* tetragonal InMn4Zr5 (space group P4/mmm): DFT (r2SCAN) maximum local spin magnetic moment μ_spin within a sphere 3.76 Bohr magnetons
* monoclinic Cr2Sb3 (space group C2/m): DFT (r2SCAN) maximum local spin magnetic moment μ_spin within a sphere 3.31 Bohr magnetons